Simulation summary

rhombohedral Ba2Rh2Zn (space group #166); r²SCAN+rVV10; area-normalized exfoliation energy 28.4 meV/Å²; E_exf 99 meV per atom; exfoliation energy without layer relaxation 34.5 meV/Å²; exfoliation energy from a more stable stacking 29.6 meV/Å²; density of states D(EF) of the free-standing layer 0.49 per eV per atom
InTe (space group R3m); r²SCAN+rVV10; area-normalized exfoliation energy 14.6 meV/Å²; E_exf 59 meV per atom; ionization potential (IP) of the isolated layer 5.70 eV